Calculated properties

Crystal & System & Functional & Remark & Result \\
\hline
Ru(0001), with a quarter layer of O in hcp hollows (2×2) & Br atom (bonded to Si) of intact adsorbed SiBr4, coverage 0.99 per nm² & r2SCAN ΔSCF on r2SCAN+rVV10 geometries & its lab check passed, but had no case like this; at best metastable, as a reacted form is lower & Br 3d5/2 binding energy (referenced to the Fermi level, calibrated to one measured line) 69.38 eV \\
bare CoSi2(111), ending in a Si-Co-Si trilayer & Br atom (in Br3Ti; bonded to Ti, and to Si of the surface; one of 2 alike) of reacted TiBr4 (split into Br3Ti (on Co and Si) and Br (on Co and Si)), coverage 0.91 per nm² & RPBE ΔSCF on r2SCAN+rVV10 geometries & its lab check passed, but had no case like this; other products may be lower & Br 3d5/2 binding energy (referenced to the Fermi level, calibrated to one measured line) 68.87 eV \\
bare monoclinic HfO2(-111) & Br atom (in Br3Si; bonded to Si, and to Hf of the surface; one of 2 alike) of reacted SiBr4 (split into Br3Si (on Hf and O) and Br (on Hf)), coverage 0.76 per nm² & r2SCAN ΔSCF on r2SCAN+rVV10 geometries & its lab check passed, but had no case like this; other products may be lower & Br 3d5/2 core ionization energy (relative to the vacuum level of the surface with no adsorbate, calibrated using one experimental peak) 75.90 eV \\
bare, unpassivated amorphous Al2O3 & Br atom (bonded to Al of the surface) of reacted HBr (split into Br (on Al) and H (on O)), θ = 0.90 nm⁻² & r2SCAN ΔSCF on r2SCAN+rVV10 geometries & its lab check passed, but had no case like this; one small patch, and a learned potential made the glass; other products may be lower & Br 3d5/2 core ionization energy (relative to the vacuum level of the surface with no adsorbate, calibrated using one experimental peak) 74.62 eV \\